Computed values

Compound & Space group & Method & V/N [Å³ per atom] \\
\hline
In4C3 & R-3m & HSE06 & 16.8 \\
In2GeO & R-3m & HSE06 & 19.3 \\